Simulation summary

With HSE06, we obtain for interstitial O next to interstitial O in HfO2 (space group Pca21) (charge +1, spin 1/2, about C1 symmetry, nucleus: O with 1 O at 1.32 Å and 2 Hf at 2.15 to 2.18 Å, part of the defect and with the most spin) (remark: this charge is never the stable one; the electron may be partly the host's own; the sign means little, as η is near 1) an electric quadrupole interaction constant eQV_zz/h of O-17 of 13.0 MHz and an asymmetry parameter of the electric-field-gradient (EFG) tensor of 0.97.